formula, symmetry, case, functional, remark, result
α-cristobalite SiO2(101) surface with 4.9 single silanol groups per nm², -, "band of the Mo-O stretch of O bonded to Mo (one mode per cell) at the reacting site before the step O-MoOCl3* + H2O → O-MoOCl2(OH)* + HCl (earlier: MoOCl4 binds at O-H and loses Cl as HCl), 1.6 nm² cell", rev-vdW-DF2, such values missed their lab check in r2SCAN+rVV10, harmonic vibrational frequency 1019 cm^-1
bare Mo(110) surface, -, "band of the antisymmetric deformation of CH3 bonded to three Mo (mixed with the umbrella of CH3 bonded to three Mo; the lower in wavenumber of 2 such; one mode per cell) at the reacting site after the step InMe3 → InMe2* + Me*, 1.1 nm² cell", rev-vdW-DF2, such values missed their lab check in r2SCAN+rVV10; the product may have lower forms, harmonic vibrational frequency 1244 cm^-1
a-InGaZnO4 surface at a coverage of 6.9 OH/nm², -, "band of the O-H stretch of hydrogen-bonded OH bonded to Sn (one mode per cell) at the reacting site after the step O-SnMe3* + H2O → O-SnMe2(OH)* + CH4 (earlier: SnMe4 binds at O-H and loses Me as CH4), 1.2 nm² cell", rev-vdW-DF2, "such values missed their lab check in r2SCAN+rVV10; one small patch, and a learned potential made the glass; the product may have lower forms", harmonic vibrational frequency 3242 cm^-1
β-Si3N4(0001) with 6.0 NH2 and 6.0 NH per nm², -, "band of the antisymmetric Si-N stretch of N bonded to Hf and two Si (one mode per cell) at the reacting site after the step N-H* + HfBr4 → N-HfBr3* + HBr, 1.5 nm² cell", rev-vdW-DF2, such values missed their lab check in r2SCAN+rVV10; the product may have lower forms, harmonic vibrational frequency 1020 cm^-1
H-passivated Si(100)-2×1 surface made up of H–Si–Si–H dimers, -, "band of the N-C stretch of CH2 bonded to C and N (mixed with the rock of CH3 bonded to C; the higher in wavenumber of 2 such; one mode per cell) at the reacting site after the step Si-H* + Hf(NEt2)4 → Si-Hf(NEt2)3* + HNEt2, 1.2 nm² cell", r2SCAN+rVV10, the product may have lower forms, harmonic vibrational frequency 1216 cm^-1
adsorbate-free AlN(10-10), -, "band of the Si-N stretch of N bonded to three Al and Si (mixed with the symmetric Al-N stretch of N bonded to three Al and Si; skeletal bend at Al bonded to four N; one mode per cell) at the reacting site after the step SiMe3(NMe2) → SiMe3* + NMe2*, 0.9 nm² cell", DFT-PBEsol, the product may have lower forms, harmonic vibrational frequency 771 cm^-1
wurtzite GaN, -, "N interstitial neighboring a Sc atom occupying a Ga lattice site, charge -1, C1 symmetry, local vibrational mode: the 3rd highest of 5", DFT-r2SCAN, the structure may be metastable in r2SCAN; may lie within the host's longitudinal optical band, harmonic frequency 768 cm^-1; localised-mode wavenumber in the harmonic approximation for ¹⁵N rather than ¹⁴N on the defect's N site 764 cm^-1; ω_harm (¹⁴N → ¹⁵N at an N 1.45 Å from the defect N) 755 cm^-1
hydroxyl-covered (0001) face of alpha-Al2O3 with 15.3 bridged OH groups/nm², -, "band of the O-H stretch of hydrogen-bonded OH bonded to two Al (the highest in wavenumber of 4 such; one mode per cell) at the reacting site after the step O-H* + (O)2HfCl2* → (O)3HfCl* + HCl (earlier: HfCl4 binds at O-H and loses Cl as HCl, then the grafted group loses Cl as HCl to another O-H), 1.4 nm² cell", DFT-PBEsol, such values missed their lab check in r2SCAN+rVV10; the product may have lower forms, harmonic vibrational frequency 3660 cm^-1
bare Ir(111) surface, -, "band of the bend of IrH bonded to 9 Ir (the higher in wavenumber of 2 such; one mode per cell) at the reacting site after the step Pt(MeCp)Me3 → C9H15Pt* + H* (Pt(MeCp)Me3 dissociates at a C-H bond of the ring's methyl), 1.0 nm² cell", rev-vdW-DF2, such values missed their lab check in r2SCAN+rVV10; the product may have lower forms, harmonic vibrational frequency 469 cm^-1
pristine Ge(001)(2×1), -, "band of the Si-H stretch of SiH2 bonded to C and Ge (2 modes per cell) at the reacting site after the step SiH3CH3(g) → SiH2CH3* + H* (at the two atoms of one dimer (bare Ge and bare Ge)), 2.6 nm² cell", rev-vdW-DF2, the product may have lower forms, mean harmonic wavenumber weighted by IR intensity 2111 cm^-1
zincblende InP, -, "P-on-In antisite defect neighboring a Cd atom occupying an In lattice site, charge -1, C1 symmetry, local vibrational mode: the 10th highest of 10, in a phonon gap", DFT-r2SCAN, "its lab check passed, but had no case like this", harmonic frequency 187 cm^-1
hydroxylated (-111) surface of monoclinic HfO2 with 2.3 terminal OH/nm² and 2.3 bridging OH/nm², -, "band of the bend of OH bonded to Hf and Zr (mixed with the Zr-O stretch of OH bonded to Hf and Zr; symmetric Hf-O stretch of OH bonded to two Hf; the lower in wavenumber of 2 such; one mode per cell) at the reacting site after the step O-H* + ZrCl4 → O-ZrCl3* + HCl, 1.3 nm² cell", rev-vdW-DF2, "such values missed their lab check in r2SCAN+rVV10; the product may have lower forms; less sure, as it couples to atoms that were held", harmonic vibrational frequency 473 cm^-1
zinc-blende GaAs, F-43m, "Ga on As's site next to N on As's site, charge -1, Cs symmetry, local vibrational mode: the 2nd highest of 3", RPBE at r2SCAN's lattice, the cell may be too small, harmonic wavenumber for a supercell of 64 lattice sites with single-k-point sampling 437 cm^-1
bare Ru(0001) surface, -, "band of the bend of CH bonded to two C and Ru (mixed with the C-C stretch of CH bonded to two C and Ru; the highest in wavenumber of 7 such; one mode per cell) at the reacting site after the step C5H5* → C5H4* + H* (earlier: Cp is adsorbed alone), 1.0 nm² cell", rev-vdW-DF2, such values missed their lab check in r2SCAN+rVV10; the product may have lower forms, harmonic vibrational frequency 1290 cm^-1